Q: What does MS-PBEl give for Nb2MoNi (P4/mmm)?
A: The density of states within about 0.2 eV of the Fermi level is 0.947 states/eV per atom and the mean Fermi velocity is 3.240 10⁵ m/s.

Task: estimate the GGA-PBEsol result for a (100) film of SrRhZn (about 9 Å thick (on the ordered crystal's own axes)) (remark: doubtful).
Answer: density of states within about 0.2 eV of the Fermi level 0.350 states/eV per atom

Task: estimate the r²SCAN result for a (001) film of VP4 (about 8 Å thick, with arsenic in place of the outermost phosphorus).
Answer: density of states within about 0.2 eV of the Fermi level 0.435 states/eV per atom

Q: What does HSE06 give for the (101) Nb5Ga3 surface (I4/mcm, #140) (9.0 Å thick film)?
A: The density of states within about 0.2 eV of the Fermi level is 0.649 states/eV per atom.

Task: estimate the GGA-PBEsol result for Ba2CaRuO6 (Fm-3m, #225) (remark: not the ground state).
Answer: density of states within about 0.2 eV of the Fermi level 0.518 states/eV per atom, spin polarisation near the Fermi level 78.75 %, shear modulus (Hill average) 60.23 GPa, Young's modulus (Hill average) 155.2 GPa, elastic constant C11 237.3 GPa and elastic constant C12 64.26 GPa

Q: What does r²SCAN give for the (10-10) La3Pt2In3 surface (P-62m, #189) (6.7 Å thick film) (remark: doubtful)?
A: The density of states within about 0.2 eV of the Fermi level is 0.773 states/eV per atom.

Task: estimate the r²SCAN result for the (100) La3Ni2N3P2 surface (I4/mmm, #139) (5.7 Å thick film).
Answer: density of states within about 0.2 eV of the Fermi level 0.510 states/eV per atom

Task: estimate the HSE06 result for the (001) PdNi4Cu4 surface (I4/mmm, #139) (3.5 Å thick film) (remark: doubtful).
Answer: density of states within about 0.2 eV of the Fermi level 0.200 states/eV per atom and spin polarisation near the Fermi level 1.76 %

Task: estimate the GGA-PBEsol result for a (100) film of Co3Pt2Ni4 (film thickness ~11 Å, plane indexed on the ordered lattice, Ru replacing the outermost Ni atoms).
Answer: density of states within about 0.2 eV of the Fermi level 1.254 states/eV per atom, spin polarisation near the Fermi level -49.52 % and largest spin moment on one atom 1.980 μB

Task: estimate the r²SCAN result for the (110) MgYPdAg surface (F-43m, #216) (16.8 Å thick film).
Answer: density of states within about 0.2 eV of the Fermi level 0.623 states/eV per atom

Task: estimate the vdW-DF3-opt1 result for the (100) surface of BaRh2GeP (I4mm) (4.0 Å film) (remark: doubtful).
Answer: density of states within about 0.2 eV of the Fermi level 0.638 states/eV per atom

Q: What does HSE06 give for the (11-20) surface of RhAuSn2 (P-3m1) (10.4 Å film)?
A: The density of states within about 0.2 eV of the Fermi level is 0.391 states/eV per atom.

Q: What does HSE06 give for Ca3Pt4Si2 (C2/m, #12)?
A: The density of states within about 0.2 eV of the Fermi level is 0.402 states/eV per atom.

Task: estimate the HSEsol result for ScPt2Zn (P4/mmm, #123).
Answer: density of states within about 0.2 eV of the Fermi level 0.195 states/eV per atom and mean Fermi velocity 10.24 10⁵ m/s

Task: estimate the HISS result for a (001) film of HfZr2Rh3 (film thickness ~15 Å, plane indexed on the ordered lattice, Co replacing the outermost Rh atoms).
Answer: density of states within about 0.2 eV of the Fermi level 0.355 states/eV per atom

Q: What does SOGGA give for the (110) Ti2NbPd surface (P4/mmm, #123) (9.0 Å thick film)?
A: The density of states within about 0.2 eV of the Fermi level is 1.397 states/eV per atom.